| formula | method | remark | result |
|---|---|---|---|
| GaP(110)/LaN(100) | r2SCAN+rVV10 with HSE06 band edges | - | valence offset (film less substrate) -0.0213 eV; conduction offset (film less substrate) 1.55 eV |
| Ru2Si(001)/GaSe(0001) (P63/mmc) | r2SCAN+rVV10 | this method failed a lab check: work of separation | work of separation 0.581 J/m² |